Simulation summary

* amorphous 4:1:1 indium-gallium-zinc oxide, In atom (bonded to 4 O; 3.55 Å from the defect) at interstitial H (charge -1; as H on metal; nearest metals In at 1.8 Å, In at 2.0 Å, In at 2.4 Å, In at 3.2 Å and In at 3.6 Å): r²SCAN (remark: not checked against measurements; a learned potential made the glass; the structure isn't a minimum in HSE06; usually not the lowest form at this charge; includes a lasting rearrangement of the glass; without the cell's charged background, about 0.2 eV higher per unit of positive charge; with the core hole its sign may differ) initial-state contribution to the In 1s binding energy shift from the average over In atoms in the defect-free film 0.57 eV, initial-state chemical shift of the In 1s XPS binding energy from the same atom's defect-free value -0.12 eV
* rock-salt AlN doped with 8.33 at.% La (cation basis), zero pressure, one Al<sub>44</sub>La<sub>4</sub>N<sub>48</sub> SQS: LDA (remark: the same calculation in r2SCAN+rVV10 missed its lab check) total energy relative to the wurtzite structure 303.0 meV per formula unit
* (100)-oriented freestanding β-Ga<sub>2</sub>O<sub>3</sub> (C2/m) film 6 cation layers thick, indexed on a 12.2 × 3.0 × 5.8 Å cell, 2×1 cell, with 2 × (O replaced by NH) on each face per 35 Å² cell: r2SCAN on r2SCAN+rVV10 geometries (remark: not checked against measurements; sensitive to the arrangement of H) abs. face-to-face vacuum-level offset 0.00 eV
* interstitial O in amorphous In-Ga-Zn oxide (In:Ga:Zn = 1:4:1), at a site where it rests at charge 0 as a peroxide ion, with O bonded to Ga at 1.92 Å, Ga at 1.95 Å, and O bonded to Zn at 2.07 Å, In at 2.25 Å: HISS (remark: a learned potential made the glass; not checked against measurements, and a related check on crystals missed; one site in one model) charge-state transition level (0/2−) under the CBM 1.82 eV, charge-state transition level (0/2−) referenced to the VBM 2.37 eV
* bare (101)-oriented anatase TiO<sub>2</sub> substrate, ordered monolayer of the alcohol C4H10O (R-OH → RO* + H*, R = butyl, H* on a surface anion): rev-vdW-DF2 (remark: not checked against measurements; a small difference, which magnifies errors; at one density or more, protons moved, so the layer isn't quite the equation's product) ΔE per added molecule (2.58 → 3.45 molecules/nm², ΔE < 0 favorable) -1.2 eV, ΔE per added molecule (3.45 → 5.17 molecules/nm², ΔE < 0 favorable) -1.0 eV
* Ca-doped tetragonal (P42/nmc) ZrO<sub>2</sub> with Ca on 3.12% of cation sites and compensating vacancies on 1.56% of O sites, -1% biaxial strain relative to the polar phase's (111) plane, lowest-energy orientation for this phase, one Zr<sub>31</sub>CaO<sub>63</sub> SQS cell: r2SCAN+rVV10 (remark: not checked against measurements) mean electronic dielectric constant 5.04
* bare Mo(110), reaction MoOF4 → MoOF3* + F* at a full inhibitor layer of butanethiol (bound by BuSH → C4H9S* + ½ H2; 5.9 per nm²), 1.54 nm² cell: rev-vdW-DF2//r2SCAN+rVV10 (remark: not checked against measurements; the inhibitors move aside, over an unknown barrier) ΔE, separated reactants → adsorbed products -1.07 eV
* aqueous conversion of [WO2(C3H3O4)(OH)(H2O)] (distorted octahedral, singlet, ligand bound by 2 carboxyl O, protonated at carboxyl O) to [WO(C3H3O4)(OH)3(H2O)] (octahedral, singlet, ligand bound by 1 carboxyl O, protonated at carboxyl O), balanced by liquid water; ligand, in any protonation state: malonate: PBE0-D3(BJ)/SMD//B3LYP-D4 with no outer waters (remark: not checked against measurements) standard Gibbs energy change at 25 °C 7.5 kJ/mol
* gas-phase dissociation In(CH2SiMe3)Cl2⁺ → InCl2 + CH2SiMe3⁺ (rearranged): ωB97M-V//ωB97X-D3(BJ) (remark: not checked against measurements) dissociation energy D_0 -0.02 eV
* bare TiN (100) substrate, N atom (in H9NSi3; bonded to 3 Si, and to Ti of the surface) of reacted trisilylamine (rearranged), surface concentration Γ = 0.86 nm⁻²: PBEsol ΔSCF on r2SCAN+rVV10 geometries (remark: its lab check passed, but had no case like this; other products may be lower) BE(N 1s) relative to the Fermi edge with single-line experimental calibration 398.24 eV, XPS chemical shift of N 1s from the substrate component 0.81 eV
* the gas-phase dissociation SnMe3Cl → SnMe3 + Cl: ωB97M-V//ωB97X-D3(BJ) (remark: not checked against measurements) 0 K bond dissociation energy 4.29 eV
* body-centered cubic sodium, r2SCAN-optimized geometry: PBEsol average Fermi velocity 10.3 ×10⁵ m/s
* amorphous 5:1:3 indium-gallium-zinc oxide, In atom (neighbours O at 2.10, 2.10, 2.13, 2.22 and 2.23 Å; H at 2.02 Å; nearest metal Zn at 3.26 Å; 2.02 Å from the defect) at interstitial H (charge -1; as H on metal; nearest metals In at 2.0 Å, In at 2.0 Å, Zn at 2.4 Å, Zn at 2.8 Å and In at 3.6 Å): HSE06 ΔSCF on r2SCAN geometries (remark: not checked against measurements; a learned potential made the glass; usually not the lowest form at this charge; without the cell's charged background, about 0.2 eV higher per unit of positive charge) In 3d binding energy relative to the average for indium in the defect-free film -0.40 eV
* amorphous In-Zn oxide (In:Zn = 1:3), hydroxyl's H at an O vacancy holding two H (charge +2): LAK on r2SCAN geometries (remark: such values missed their lab check, which had only other elements; a learned potential made the glass) mean magnitude of the ²H quadrupolar coupling constant C_Q over 4 sites 0.231 MHz, smallest absolute ²H quadrupole coupling constant C_Q among 4 sites 0.168 MHz, upper end of the range of ²H C_Q magnitudes at 4 sites 0.275 MHz, variability (1 SD) in the magnitude of the ²H QCC (C_Q) across 4 sites 0.049 MHz
* organosilicate glass (SiCOH) with CH3/Si = 2/3 (Si<sub>27</sub>C<sub>18</sub>O<sub>45</sub>H<sub>54</sub> model), reaction Si-O + NH3 → Si-NH2 + H-O of one molecule with one Si-O bond, single reaction site picked for a low TS: breaking bond 1.63 Å, first shell of attacked Si 4 O, first shell of leaving O 2 Si, angle at leaving atom 126°: PBE0-D3(BJ) on r2SCAN+rVV10 geometries (remark: the same calculation in r2SCAN+rVV10 missed its lab check on reaction energies; the glass is a bond-switching model) reaction energy relative to the gas-phase molecule and the pristine glass (negative = exothermic) 0.06 eV
* uncovered Ru(0001) compared with a SiOCH surrogate, methylated amorphous SiO<sub>2</sub> carrying 2.8 Si-bound CH<sub>3</sub> and 1.4 OH per nm², initial uptake of bis(ethylcyclopentadienyl)ruthenium after the inhibitor benzaldehyde (100 Pa; a full layer wherever it stays), p<sub>precursor</sub> = 10 Pa: transition-state theory on optB88-vdW//r2SCAN+rVV10 (no better than guessing on published processes) (remark: r2SCAN+rVV10 missed its lab check on sticking probabilities; first steps on ideal surfaces, not a film's selectivity; one patch of a glass that a learned potential made; the limits are for a further step that takes 1 s or no time; the slab may have a lower form; this approach missed its lab check on selectivity; uptake on Ru(0001) is rough; uptake on SiOCH is rough) lower bound on log10(r<sub>uptake</sub> on Ru(0001) / r<sub>uptake</sub> on SiOCH) at 150 °C -0.6, upper limit of the log10 uptake-rate ratio Ru(0001)/SiOCH at 150 °C 3.1